[r²SCAN] Ra2AcOsO6 (radium actinium osmium oxide) (Fm-3m): paramagnetic Curie–Weiss temperature = -260 K
[r²SCAN] ZrRuC (zirconium ruthenium carbide) (P-62m): enthalpy of formation = -0.3 eV per atom
[r²SCAN] CaLaGe3 (calcium lanthanum germanide) (Cmcm): imaginary part of the dielectric constant due to interband transitions at 0.5 eV = 49, imaginary part of the dielectric constant due to interband transitions at 0.75 eV = 31, imaginary part of the dielectric constant due to interband transitions at 1 eV = 28, imaginary part of the dielectric constant due to interband transitions at 1.25 eV = 24, imaginary part of the dielectric constant due to interband transitions at 1.5 eV = 23, imaginary part of the dielectric constant due to interband transitions at 2 eV = 13
[r2SCAN+rVV10] K2GeOS2 (C2/m): 3p orbital population per K atom (occupied states) = 6.0, K 3p-band center vs. VBM (occupied states) = -12.47 eV, 4s orbital population per Ge atom (occupied states) = 0.9, Ge 4s-band center vs. VBM (occupied states) = -8.52 eV, 4p orbital population per Ge atom (occupied states) = 1.6, Ge 4p-band center vs. VBM (occupied states) = -4.78 eV
[r²SCAN] Ca3NiP4 (calcium nickel phosphide) (Immm): elastic stiffness constant C44 = 46.9 GPa, elastic stiffness constant C55 = 32.5 GPa, elastic stiffness constant C66 = 23.4 GPa
[r²SCAN] ZrIrSi2 (zirconium iridium silicide) (Cmcm): theoretical energy gap including spin-orbit interaction = 0.00 eV
[r²SCAN] intermetallic Ca3Ni3Al (Cmcm): DOS at EF = 0.51 per eV per atom
[r2SCAN+rVV10] Am(SO4)2·4H2O (Fddd): magnetization = 0.26 T